First-principles data

Crystal  Space group  System  Functional  Remark  Result  lab value
orthorhombic LaMgTiN3  No. 70  -  DFT (r2SCAN)  -  mass density 5.45 g/cc; energy above the convex hull of competing phases 12 meV atom⁻¹; atomization energy per atom 5.66 eV/atom  -
Sr2Y2CP2  Pnma  -  DFT (r2SCAN)  -  mass density 3.95 g/cc; energy above the convex hull of competing phases 139 meV atom⁻¹; atomization energy per atom 4.74 eV/atom  -
orthorhombic ZnPdScF7  No. 18  -  DFT (r2SCAN)  -  maximum on-site magnetic moment 1.39 μ_B; μ_0M_s 0.00 T; energy by which FM order is favored over the best competing order -81 meV per magnetic atom  -
Nb6BeSn  Pm-3  (221) surface  DFT (r2SCAN)  -  work function φ 3.9 eV  -
Mg19SbCN9S2  P63/mmc  (10-10) surface  DFT (r2SCAN)  -  surface energy σ 1.2 J/m2  -
spinel Cu2GeO4  -  double counting: following, bands: pbesol, kelvin: 600  PBEsol+DMFT at 600 K  -  smaller of the magnetic-ion shares of the valence and conduction band edge states in DMFT, taken as 0 when no gap exists or a wide band sets it 48 %  -
MgReN3  Fmmm  -  DFT (r2SCAN)  -  mass density 4.25 g/cc; atomization energy per atom 4.88 eV/atom  -
monoclinic Sc2S3  No. 12  -  r²SCAN+rVV10  -  mass density 2.94 g/cc; atomization energy per atom 5.74 eV/atom  Sc2S3 (Fddd): density = 2.91 g/cm³, cohesive energy = 5.71 eV per atom (heats of formation)
tetragonal Cr3ZnB  No. 99  -  DFT (r2SCAN)  the magnetic order is undecided  maximum on-site magnetic moment 2.45 μ_B; μ_0M_s 0.00 T; absolute spin polarisation at the Fermi level 0.00 %; energy by which FM order is favored over the best competing order -234 meV per magnetic atom  -
orthorhombic P12O25  No. 31  -  r²SCAN+rVV10  -  V/N 12 A^3/atom  -
triclinic Na2Mg(SO3)2·2H2O  No. 2  -  r²SCAN+rVV10  -  enthalpy of formation -1.7 eV/atom  -
orthorhombic BeMn2F6  No. 62  double counting: following, bands: r2scan, kelvin: 600  r²SCAN+DMFT at 600 K, paramagnetic  -  largest long-lived local moment along one axis in paramagnetic DMFT 4.93 μ_B; largest unscreened (instantaneous) local moment along one axis within DMFT 4.94 μ_B  -